Calculations on the (010) surface of HfCoNiSi2 in C2/m (3.7 Å film) with r²SCAN yield a mean distance to the nearest neighbour of 2.278 Å, a distance between the film's outermost nuclei of 2.507 Å and a shortest distance between two atoms of 2.173 Å. Calculations on a neutral Mo-on-W antisite in WMoN2 in Pmm2 (32-atom cell, from the pure elements) with PET-MAD-S 1.6 (machine-learned potential) yield a formation energy of -0.50 eV.